Formula & Space group & Method & Remark & B$_{0}$ [GPa] \\
\hline
CsK$_{2}$Br$_{3}$ & Immm & PET-OMat-S (machine-learned potential) & - & 12 \\
Mg$_{3}$VRh$_{4}$ & R-3m & DFT (PBEsol) & - & 155 \\
Fe$_{4}$PdPtNi$_{10}$ & P2/m & EAM (force field) & - & 162 \\
RuAg$_{6}$Ir$_{2}$ & Immm & SevenNet-l3i5 (machine-learned potential) & - & 118 \\
InGa$_{5}$Al$_{2}$N$_{2}$P$_{6}$ & Cm & PET-OMAD-S (machine-learned potential) & - & 88 \\
In2GaAlO6 & R-3 & DFT (PBEsol) & - & 158 \\
SrAuZnSi$_{2}$ & I-4m2 & DFT (PBEsol) & - & 88 \\
Pb4Sn4Se2Te3S3 & Pm & PET-OMat-S (machine-learned potential) & - & 28 \\
SiSbTe3 & R-3 & SevenNet-l3i5+D3(BJ) (machine-learned potential) & - & 29 \\
Ti$_{4}$GaSn & P-6m2 & DFT (PBEsol) & - & 127 \\
Cd$_2$SSe$_4$TeZn$_4$ & Cm & Stillinger-Weber (force field) & - & 68 \\
Cs$_{2}$PdSe$_{2}$ & Immm & HSEsol & - & 30 \\
Ga$_{2}$Se$_{5}$ & C2/m & PET-MAD-S 1.6+D3(BJ) (machine-learned potential) & - & 23 \\
Pd4Ni2Ge2Si & Amm2 & DFT (PBEsol) & - & 192 \\
Ti3PdNi2 & P4/mmm & EAM (force field) & doubtful: it relaxed to a cell whose proportions differ from the given one's by over 8% & 130 \\
Zn$_{3}$PbS$_{4}$ & Pm-3m & SevenNet-l3i5 (machine-learned potential) & - & 75 \\
VFe$_{2}$Pt$_{6}$ & Fmmm & MACE-MPA-0 (machine-learned potential) & - & 236 \\
CoAu$_{8}$ & I4/mmm & EAM (force field) & not the ground state & 174 \\
YSc$_{3}$Al$_{2}$N$_{6}$ & Cm & hybrid DFT (HSE06) & - & 211 \\
TaNbCl$_{6}$Br$_{2}$ & C2 & DFT-LDA & - & 33 \\
Ta2Co5NiAl4 & I4/mmm & MACE-MPA-0 (machine-learned potential) & - & 191 \\
La$_{3}$Fe$_{2}$Sb$_{3}$O$_{14}$ & R-3m & SevenNet-0 (machine-learned potential) & - & 143 \\
VPt$_{4}$ & I4/m & PET-OMAD-S (machine-learned potential) & - & 276 \\
BeZn$_{2}$CdSeTe$_{3}$ & Cm & hybrid DFT (HSE06) & - & 50 \\